{"compound": "clean Al(111) surface", "system": "surface Al atom (bonded to 9 Al, and to S of the adsorbate; 0.2 Å above the adsorbate-free surface's top heavy atom) beside intact adsorbed EtSH, surface coverage 0.91 nm⁻²", "method": "r2SCAN+rVV10", "min. Al-Al bond distance [Å]": 2.82, "d_max(Al–Al) [Å]": 2.96, "Al(surface)-S(adsorbate) bond distance [Å]": 2.61}